Computed values

compound, space group, case, method, remark, result
Ga2AuMgBa, #44, "(100) facet, 4.5 Å film", HISS+SOC, -, density of states within about 0.2 eV of the Fermi energy 0.363 states/eV per atom
CuNb2, #129, -, HSE, -, density of states within about 0.2 eV of the Fermi energy 0.555 states/eV per atom
GaHf6P2, #189, -, r2SCAN+SOC, -, density of states within about 0.2 eV of the Fermi energy 0.254 states/eV per atom
Sr2PdAuIn4, Amm2, -, GGA-PBEsol, -, density of states within about 0.2 eV of the Fermi energy 0.415 states/eV per atom; shear modulus (VRH average) 26.04 GPa; VRH Young's modulus 67.35 GPa; Poisson's ratio (Voigt–Reuss–Hill average) 0.293; vL (polycrystal) 3.342 km/s; vt (polycrystal) 1.807 km/s
Ga3Mg, #221, "(111) facet, 4.8 Å film", r2SCAN+SOC, "doubtful: the k-mesh, or the interpolation on it, may be too coarse", density of states within about 0.2 eV of the Fermi energy 0.404 states/eV per atom
Sc4AsTe3, #139, "(100) facet, 8.5 Å film", HSEsol, doubtful, density of states within about 0.2 eV of the Fermi energy 0.483 states/eV per atom
Co8Mn, #139, "(001) facet, 6.9 Å film", vdW-DF2, -, density of states within about 0.2 eV of the Fermi energy 1.230 states/eV per atom; maximum site-projected spin moment 3.602 μ_B
Al5Ag3, #8, "(010) facet, 5.8 Å film", HSE, -, density of states within about 0.2 eV of the Fermi energy 0.280 states/eV per atom
Co2ZrP2, #164, -, HSEsol+SOC, -, density of states within about 0.2 eV of the Fermi energy 0.567 states/eV per atom
Ru2LaGeN, #63, "(100) facet, 3.9 Å film", GGA-PBEsol, -, density of states within about 0.2 eV of the Fermi energy 0.641 states/eV per atom
Al2NiTi, #123, "(110) facet, 8.0 Å film", LDA, -, density of states within about 0.2 eV of the Fermi energy 0.728 states/eV per atom
Sn2Pd4ScY, #166, -, r²SCAN, -, density of states within about 0.2 eV of the Fermi energy 0.465 states/eV per atom